Calculated properties

PdCu5Ga2 (space group P-4m2)
functional: DFT-r2SCAN
shear modulus: 42 GPa
Young's modulus (Y): 115 GPa

SrAl2Sb2O7 (space group R32)
functional: r2SCAN+rVV10
shear modulus: 28 GPa
Young's modulus (Y): 73 GPa

La3ScO6 (space group Ia-3), no spin
functional: DFT-r2SCAN
shear modulus: 46.3 GPa
Young's modulus (Y): 124 GPa

SrCu$_{2}$O$_{3}$ (space group No. 65)
functional: r2SCAN+U
shear modulus: 52 GPa
Young's modulus (Y): 134 GPa

Pt5CdSi (space group P4/mmm)
functional: DFT-r2SCAN
shear modulus: 65 GPa
Young's modulus (Y): 177 GPa

CaAu$_{2}$Si (space group No. 63)
functional: DFT-r2SCAN
shear modulus: 25 GPa
Young's modulus (Y): 68 GPa

Sr$_{2}$Co$_{2}$O$_{5}$ (space group No. 9)
functional: DFT-r2SCAN
shear modulus: 46 GPa
Young's modulus (Y): 121 GPa

Bi$_{4}$As$_{2}$Se$_{3}$ (space group No. 164)
functional: r2SCAN+D4
shear modulus: 19 GPa
Young's modulus (Y): 49 GPa

Pa$_{3}$Al (space group No. 139)
functional: DFT-r2SCAN
shear modulus: 56 GPa
Young's modulus (Y): 142 GPa

Ba$_{2}$SiSe$_{2}$S$_{2}$ (space group No. 11)
functional: r2SCAN+rVV10
shear modulus: 19 GPa
Young's modulus (Y): 49 GPa

ScGa2 (space group P6/mmm)
functional: DFT-r2SCAN
shear modulus: 59 GPa
Young's modulus (Y): 146 GPa

Mn$_{2}$Fe$_{3}$Al$_{3}$ (space group No. 71)
functional: DFT-r2SCAN
shear modulus: 47 GPa
Young's modulus (Y): 126 GPa

Ba$_{2}$Cd$_{2}$(PO$_{4}$)$_{2}$(SeO$_{3}$) (space group No. 14)
functional: DFT-r2SCAN
shear modulus: 17 GPa
Young's modulus (Y): 46 GPa

Nb$_{36}$CrSi$_{23}$ (space group No. 25)
functional: DFT-r2SCAN
shear modulus: 120 GPa
Young's modulus (Y): 299 GPa

InAl$_{2}$N$_{3}$ (space group No. 36)
functional: DFT (LDA)
shear modulus: 99 GPa
Young's modulus (Y): 253 GPa

ordered Hf$_{1.5}$Zr$_{0.5}$C (space group No. 166)
functional: r2SCAN+rVV10
shear modulus: 80 GPa
Young's modulus (Y): 204 GPa